First-principles data

We ran r2SCAN on an O atom (neighbours Ga at 1.83 Å (which has 4 O), Zn at 1.93 Å (4 O), Zn at 1.95 Å (4 O); H at 2.14 Å; 2.14 Å from the defect) at interstitial H (charge 0; as H on metal; nearest metals Zn at 1.8 Å, In at 2.4 Å, Zn at 2.5 Å, In at 2.9 Å and Ga at 3.2 Å) in underdense amorphous InGaZnO₄ of density 5.53 g/cm³ (remark: a learned potential made the glass; this form is never the stable one in HSE06) and found that its isotropic ¹⁷O hyperfine coupling is -81.0 MHz, its principal ¹⁷O hyperfine value (smallest in size) is -48.0 MHz, its principal ¹⁷O hyperfine value (middle in size) is -49.0 MHz and its principal ¹⁷O hyperfine value (largest in size) is -145 MHz. When an ordered alloy with Si on 1 of 8 N sites in AlN in P63mc (wurtzite structure, neutral Al8N7Si cell of symmetry P3m1) is calculated with PBEsol, the mean lattice constant a (of the host's cell) is 3.207 Å and the mean lattice constant c (of the host's cell) is 5.217 Å. When a Zn atom (neighbours O at 1.92, 2.09 and 2.13 Å; H at 1.54 Å; nearest metal Zn at 3.04 Å; 1.54 Å from the defect) at an O vacancy holding one H (charge -1; as H on metal; the missing O was bonded to 1 In, 2 Ga and 1 Zn; nearest metals Ga at 1.3 Å, In at 1.7 Å, Zn at 2.7 Å, Ga at 3.1 Å and Zn at 3.3 Å) in non-crystalline In–Ga–Zn oxide with [In]:[Ga]:[Zn] = 2:1:3 is calculated with r2SCAN (remark: not checked against measurements; a learned potential made the glass; metals trap two of the electrons, and in HSE06 such forms are almost never as stable as charge +1; without the cell's charged background, about 0.2 eV higher per unit of positive charge; with the core hole its sign may differ), the initial-state Zn 1s binding-energy shift (relative to its element's mean in the defect-free film) is 0.29 eV and the initial-state Zn 1s binding-energy shift (relative to the same atom without the defect) is 0.36 eV. When an O atom (bonded to 1 In, 1 Ga and 1 Zn at 1.83 to 2.14 Å) in non-crystalline In–Ga–Zn oxide with [In]:[Ga]:[Zn] = 1:1:2 (undefected host, quenched structure no. 5) is calculated with r2SCAN (remark: such values missed their lab check; a learned potential made the glass), the quadrupole coupling C_Q of ¹⁷O is 5.44 MHz and the field-gradient asymmetry η is 0.63. When N-decorated O vacancy near the interface of amorphous HfO₂ on amorphous InGa₃Zn₂O₈ (0.2 Å into the a-HfO₂ from interface 1) is calculated with HSE06 (remark: one site in one model; not checked against measurements), the binding energy (positive if bound) relative to a free N atom (charge 0 before and after) is 3.87 eV. When the gas-phase dissociative electron attachment e⁻ + CuCl(thf) → Cu(thf) + Cl⁻ (thf: tetrahydrofuran) is calculated with r2SCAN-D4//ωB97X-D3(BJ) (remark: not checked against measurements), the thermochemical threshold energy at 0 K is 1.36 eV. We ran r2SCAN+rVV10 on La–Al co-doped polar o-phase Hf₀.₅Zr₀.₅O₂ (Pca2_1) with La on 3.12% and Al on 3.12% of cation sites, compensated by vacancies on 1.56% of O sites (zero stress, one Hf₁₅Zr₁₅LaAlO₆₃ SQS supercell, coherent switching path through the t-phase) (remark: this method missed its lab check; the tetragonal structure is distorted; real films switch at far lower fields) and found that its intrinsic coercive field from the path's steepest slope (forward) is 18.6 MV/cm and its intrinsic coercive field from the path's steepest slope (backward) is 9.1 MV/cm. When an isolated slab with 2 metal-atom layers built from bulk ferroelectric Pca21 Hf₀.₅Zr₀.₅O₂ in the (010) orientation (polar axis c, Hf and Zr in alternate planes, in-plane lattice relaxed, with areas as cut, bare) is calculated with LDA on r2SCAN+rVV10 geometries (remark: not checked against measurements; the film left that phase as it relaxed, and what it became depends on the search), the excess energy per surface area (mean of both faces, relative to the crystal) is 1.797 J/m², the energy relative to the bulk monoclinic (P21/c) phase is 1532.9 meV per cation and the magnitude of the difference between its faces' vacuum levels is 0.00 eV. We ran PBEsol ΔSCF on HSE06 geometries on a C atom (bonded to 1 H at 1.11 Å and 3 Si at 1.90 to 1.91 Å; bonded to the added H; 3.6 Å into the 4H-SiC from the interface at the Si face (0001) of 4H-SiC) at interstitial H (charge +1; 4.5 Å into the 4H-SiC from the interface at the Si face (0001) of 4H-SiC) in a stack of SiO₂ on polar 4H-SiC surfaces (remark: atoms' shifts narrowly missed their lab check; one small model of the interface) and found that its core-level C 1s binding-energy shift (relative to the mean line inside the 4H-SiC without the defect) is 1.14 eV, its initial-state part of the C 1s shift (relative to the mean line inside the 4H-SiC without the defect) is 1.21 eV and its final-state (screening) part of the C 1s shift (relative to the mean line inside the 4H-SiC without the defect) is -0.07 eV. We ran HSE06 on interstitial N in 4H-SiC in P63mc (net spin 0 μB at charge +1 and 1 μB at charge 0) and found that its transition level above valence band (+1/0) is 0.96 eV and its transition level below conduction band (+1/0) is 2.18 eV. We ran r2SCAN+rVV10 on an uncharged 180° domain wall in a CuInP2S6-type monolayer of CuInP2Se6 (started between two rows of mobile ions, two walls per 4 cells) (remark: not checked against measurements; the wall may be at a saddle, and functionals differ widely) and found that its wall energy (negative if stripes are preferred) is -4.75 meV/Å, its wall width (from the steepest gradient between rows) is 5.6 Å and its peak polar displacement between the walls as a share of the uniform layer's is 1. When the intrinsic-type stacking fault on the (111) plane of cubic indium phosphide in F4̄3m, No. 216 (3% out-of-plane tensile strain, with work against the resulting constant stress counted in the energy) is calculated with LDA on r2SCAN geometries (remark: not checked against measurements), the fault energy is 18.3 mJ/m².